Simulation summary

According to CCSD(T)//PBE0-D3(BJ), the gas-phase reaction Rh(acac)(cod) → Rh(acac) + cod (acac: acetylacetonato, cod: 1,5-cyclooctadiene) (remark: not checked against measurements; a ground state's spin is unsure) has a BDE_298 of 398.3 kJ mol⁻¹.
According to r²SCAN-D4//PBE0-D3(BJ), the gas-phase reaction Hf(NMe2)(OH)3 → Hf(NMe2)(OH)2 + OH (remark: not checked against measurements) has a BDE_298 of 521.4 kJ mol⁻¹.